Simulation summary

Task: estimate the HSE06 + transition-state theory with a kT/h prefactor result for a Si dangling bond backed by two C and one N near the nitrided SiO₂/4H-SiC(11-20) interface (0.6 Å into the 4H-SiC from interface 1, total charge 0, reaction: Si-H + H2O → Si-OH + H2) (remark: one path at one site in one model; not checked against measurements).
Answer: lg(k$_{f}$/s⁻¹), ZPE-corrected, at 125 °C 0.9, lg(k$_{f}$/s⁻¹), ZPE-corrected, at 400 °C 6.1, log10(k$_{reverse}$ [s⁻¹]) at 125 °C, incl. ZPE -5.0 and log10(k$_{reverse}$ [s⁻¹]) at 400 °C, incl. ZPE 2.5

Task: estimate the HSE06 + transition-state theory with a kT/h prefactor result for an O vacancy near the interface of amorphous SiO2 on amorphous InGaZnO4 (model 2) (1.8 Å into the amorphous SiO2 from interface 2, total charge +1, reaction: H in the O vacancy → the vacancy + H on a nearby anion) (remark: one path at one site in one model; not checked against measurements).
Answer: lg(k$_{f}$/s⁻¹), ZPE-corrected, at 125 °C -13.8, lg(k$_{f}$/s⁻¹), ZPE-corrected, at 400 °C -2.6, log10(k$_{reverse}$ [s⁻¹]) at 125 °C, incl. ZPE 10.4 and log10(k$_{reverse}$ [s⁻¹]) at 400 °C, incl. ZPE 11.6

Q: What does r2SCAN + transition-state theory with a kT/h prefactor give for an ordinary bond between two Si atoms close to where nitrided SiO$_{2}$ meets the (001) face of silicon (1.2 Å into the Si from interface 1, total charge 0, reaction: Si-Si + HF → Si-F + H-Si) (remark: one path at one site in one model; not checked against measurements)?
A: The lg(k$_{f}$/s⁻¹), ZPE-corrected, at 125 °C is -4.0, the lg(k$_{f}$/s⁻¹), ZPE-corrected, at 400 °C is 3.1, the log10(k$_{reverse}$ [s⁻¹]) at 125 °C, incl. ZPE is -8.4 and the log10(k$_{reverse}$ [s⁻¹]) at 400 °C, incl. ZPE is 0.5.

Task: estimate the LC-ωPBE + transition-state theory with a kT/h prefactor result for a Si dangling bond (backed by three Si, a centre of the Pb family) near the interface of HfO$_{2}$/SiO$_{2}$/Si(110) (0.7 Å into the Si from interface 1, the upper (110) face of Si against SiO2, total charge 0, reaction: Si• + H2 → Si-H + H) (remark: one path at one site in one model; an end point may not be fully relaxed; the same calculation in HSE06 missed its lab check).
Answer: lg(k$_{f}$/s⁻¹), ZPE-corrected, at 125 °C 2.8 and lg(k$_{f}$/s⁻¹), ZPE-corrected, at 400 °C 7.1

Task: estimate the LC-ωPBE + transition-state theory with a kT/h prefactor result for a Si dangling bond (Si₂Ge back-bonds) near the interface of HfO$_{2}$/SiO$_{2}$ with Si$_{0.75}$Ge$_{0.25}$(001) strained to the Si lattice (0.4 Å into the Si0.75Ge0.25 from interface 1, the upper (001) face of Si0.75Ge0.25 against SiO2, total charge 0, reaction: Si• + H2 → Si-H + H) (remark: one path at one site in one model; the released atom ends up bonded, not free; the same calculation in HSE06 missed its lab check).
Answer: lg(k$_{f}$/s⁻¹), ZPE-corrected, at 125 °C -0.5 and lg(k$_{f}$/s⁻¹), ZPE-corrected, at 400 °C 5.2

Task: estimate the r2SCAN + transition-state theory with a kT/h prefactor result for a Si dangling bond (three Si back-bonds) near the interface of SiO$_{2}$ on Si$_{0.75}$Ge$_{0.25}$(001) coherently strained to Si (0.8 Å into the Si0.75Ge0.25 from interface 2, total charge +1, reaction: Si-H + H in a bond of the channel → bare Si + H2) (remark: one path at one site in one model; the reactants have a lower arrangement; the same calculation in HSE06 missed its lab check).
Answer: lg(k$_{f}$/s⁻¹), ZPE-corrected, at 125 °C 3.1 and lg(k$_{f}$/s⁻¹), ZPE-corrected, at 400 °C 7.4

Q: What does r2SCAN+rVV10 + transition-state theory with a kT/h prefactor give for an As dangling bond (backed by two Ga and one Al) near the interface of Al2O3 on As-terminated GaAs(001) (1.0 Å into the GaAs from interface 2, the lower As-terminated (001) face of GaAs against Al2O3, total charge 0, reaction: As• + H2 → As-H + H) (remark: one path at one site in one model; the released atom ends up bonded, not free; not checked against measurements)?
A: The lg(k$_{f}$/s⁻¹), ZPE-corrected, at 125 °C is 7.6 and the lg(k$_{f}$/s⁻¹), ZPE-corrected, at 400 °C is 10.0.

Q: What does r2SCAN + transition-state theory with a kT/h prefactor give for an O vacancy near the interface of GeO2 on Ge(001) (0.6 Å into the amorphous GeO2 from interface 1, total charge 0, reaction: Ge-Ge + H2O → Ge-OH + H-Ge) (remark: one path at one site in one model; an end point may not be fully relaxed; may include a change elsewhere in the stack; the path dips below its start; not checked against measurements)?
A: The lg(k$_{f}$/s⁻¹), ZPE-corrected, at 125 °C is 6.5 and the lg(k$_{f}$/s⁻¹), ZPE-corrected, at 400 °C is 9.4.